r2SCAN+rVV10 gives NaBaBi [P-62m] a band gap pressure coefficient of 91.0 meV/GPa, a calculated dE_g/d ln V of -2.42 eV, a calculated aV (lowest direct gap) of -2.42 eV and a bulk modulus of elasticity of 26.6 GPa. DFT (r2SCAN) gives RhSi2O(PO4)3 [P321] a band gap pressure coefficient of 24.0 meV/GPa, a calculated dE_g/d ln V of -1.11 eV, a calculated aV (lowest direct gap) of -1.14 eV and a bulk modulus of elasticity of 46.4 GPa. DFT (r2SCAN) predicts that Ca2RhVO6 [P21/c] has a band gap pressure coefficient of 4.2 meV/GPa, a calculated dE_g/d ln V of -0.83 eV, a calculated aV (lowest direct gap) of -1.02 eV and a bulk modulus of elasticity of 196 GPa. r2SCAN+rVV10 predicts that Rb3SbS4 [Pnma] has a band gap pressure coefficient of 47.0 meV/GPa, a calculated dE_g/d ln V of -0.85 eV, a calculated aV (lowest direct gap) of -0.85 eV and a bulk modulus of elasticity of 18.1 GPa.